Computed values

Calculations on a (11-20) slab of vanadium monoselenide (VSe) (roughly 7 Å in thickness, outermost Se sites occupied by P) with DFT-PBEsol yield a total magnetic moment per atom of 0.78 μB/atom.
With vdW-DF2, we obtain for a (100) film of VO2 (about 11 Å thick) a total magnetic moment per atom of 0.33 μB/atom.
With hybrid DFT (HSE06), we obtain for cobalt metastannate (CoSnO3) in R-3 a total magnetic moment per atom of 0.60 μB/atom.
With DFT-PBEsol, we obtain for the (010) face of mattagamite (cobalt ditelluride) (film thickness 15.7 Å) (remark: doubtful) a total magnetic moment per atom of 0.00 μB/atom.